DFT results

Task: estimate the DD-PBE0 on HSE06 geometries result for a substitutional copper impurity at the zinc site (Cu_Zn) in ZnO (zinc(II) oxide) (charge 0, spin 1/2, about Cs symmetry, nucleus: Zn with 4 O at 1.96 to 1.99 Å, 3.17 Å from the atom with the most spin, mean of 2 alike) (remark: its structure isn't quite that of the measured centre; the isotropic part lacks core polarization).
Answer: isotropic ⁶⁷Zn hyperfine coupling a -1.53 MHz and axial ⁶⁷Zn hyperfine coupling b (A∥ = a + 2b) -0.27 MHz